Cd5Zn2Se3Te4 (space group P1), Mg substituting for Cd (site 5 of 5), 1 in 10
functional: PET-OMat-S (machine-learned potential)
energy of substitution: -1.04 eV

hexagonal PPdSr(11-20) slab (space group P-6m2, No. 187), 6.1 Å thick film
functional: DFT (r2SCAN)
average distance from each atom to its closest neighbor: 2.590 Å
film thickness measured between the outermost atomic centers: 4.180 Å
minimum interatomic distance: 2.301 Å

orthorhombic Al4AuRu3 (space group Pmmm, No. 47), Ga(Al) (next to 6 Al and 8 Ru), 1 of 16 replaced
functional: DFT (r2SCAN)
density of states within about 0.4 eV of the Fermi energy: 0.240 states/eV per atom

tetragonal FeIn2O4 (space group I41/amd, No. 141), neutral V(Fe), 28-atom host supercell
functional: DFT (r2SCAN)
DOS spin polarization near EF: -98.46 %
total magnetic moment per cell: 14 μB
maximum site-projected spin moment: 3.882 μB